First-principles data

| compound | space group | method | remark | formation energy [eV per atom] |
|---|---|---|---|---|
| Ta₄GeSi₇ | P4mm | DFT-LDA | doubtful: it includes the strain energy of another functional's geometry | -0.45 |
| Ni₂AuCu | P4/mmm | PET-OMat-S (machine-learned potential) | - | 0.06 |
| wurtzite-stannite Cu₂ZnSiS₄ | - | DFT (PBEsol) | - | -0.60 |
| HgZn3S2Se2 | Pm | DFT (PBEsol) | - | -0.59 |
| dolomite-type SrMgC₂O₆ | - | vdW-DF | doubtful: it includes the strain energy of another functional's geometry | -2.30 |
| ScNiMg | P6̄2m | DFT (PBEsol) | - | -0.25 |
| In3Al2P4Sb | Imm2 | AM05 | doubtful: it includes the strain energy of another functional's geometry | -0.24 |
| In₃Sb₂ | P3̄m1 | RPA@r2SCAN | - | -0.02 |
| InLaPt₂Al₂ | P3̄m1 | SevenNet-l3i5 (machine-learned potential) | - | -0.87 |
| KRbMgZn₂Se₄ | Cm | r2SCAN meta-GGA | - | -1.20 |
| UNI | P4/nmm | SevenNet-0 (machine-learned potential) | doubtful: it includes the strain energy of another functional's geometry | -1.42 |
| MgY₄Ga₃ | P4/mmm | HSE06 hybrid DFT | doubtful: it includes the strain energy of another functional's geometry | -0.55 |
| Sr4MgZnAl2In4 | P1 | r2SCAN+D3(BJ) | - | -0.44 |
| K₂BaSrI₆ | R3 | LAK | doubtful: it includes the strain energy of another functional's geometry | -2.00 |
| MgZn₄SSe₄ | R3m | DFT (PBEsol) | - | -0.79 |
| Mg3AuZn2 | P4/mmm | HSE06 hybrid DFT | doubtful: it includes the strain energy of another functional's geometry | -0.24 |